First-principles data

We ran r2SCAN+D3(BJ)-ATM on an IrSr<sub>2</sub>(110) slab (Fm-3m) (10.1 Å thick film) and found that its surface energy γ is 0.80 J m⁻². When Mg2PtSn (P4/mmm) is calculated with DFT (r2SCAN), the average volume per atom is 19.2 Å³/atom.